Crystal	Case	Theory	Remark	Result
otherwise hydrogen-covered silicon (110) face	band of the rock of CH3 bonded to Si (mixed with the wag of SiH2 bonded to C and Si; Si-C stretch of CH3 bonded to Si; the lower in wavenumber of 2 such; one mode per cell) at the reacting site before the step SiH2CH3* → SiH* + CH4(g) (at two bonded surface atoms (Si-SiH2CH3 and Si-H)), cell covering 1.3 square nanometres	rev-vdW-DF2	not checked against measurements	infrared band strength per cell for out-of-plane polarisation 5.2 km/mol
α-cristobalite SiO2(101) with 4.9 single silanols per nm²	band of the rock of CH2 bonded to C and N (mixed with the rock of CH3 bonded to C; rock of CH3 bonded to N; the higher in wavenumber of 2 such; one mode per cell) at the reacting site after the step O-H* + Hf(NEtMe)4 → O-Hf(NEtMe)3* + HNEtMe, 1.6 nm² cell	r²SCAN+rVV10	not checked against measurements; the product may have lower forms	infrared band strength per cell for out-of-plane polarisation 0.1 km/mol
pristine α-Al2O3(0001)	band of the antisymmetric N-C stretch of CH3 bonded to N (mixed with the skeletal bend at Al bonded to N and three O; one mode per cell) at the reacting site after the step SiMe3(NMe2) → SiMe3* + NMe2*, cell covering 1.4 square nanometres	DFT (PBEsol)	not checked against measurements; the product may have lower forms; rough, from few k-points	in-plane IR intensity per cell (x + y) 16 km/mol
(0001) face of beta-Si3N4 carrying 6.0 NH2 sites and 6.0 NH sites per nm²	band of the symmetric N-C stretch of CH3 bonded to N (mixed with the rock of CH3 bonded to N; one mode per cell) at the reacting site after the step N-H* + SiMe3(NMe2) → N-SiMe2(NMe2)* + CH4, cell covering 1.5 square nanometres	rev-vdW-DF2	not checked against measurements; the product may have lower forms	infrared band strength per cell for out-of-plane polarisation 14 km/mol
hydroxylated monoclinic HfO2(-111), with 2.3 terminal OH and 2.3 bridging OH per nm²	band of the Hf-O stretch of OH bonded to two Hf (mixed with the skeletal bend at Hf bonded to three Cl and three O; one mode per cell) at the reacting site before the step O-H* + O-HfCl3* → (O)2HfCl2* + HCl (earlier: HfCl4 binds at O-H and loses Cl as HCl), 1.3 nm² cell	DFT (PBEsol)	not checked against measurements; less sure, as it couples to atoms that were held	infrared band strength per cell for out-of-plane polarisation 2.4 km/mol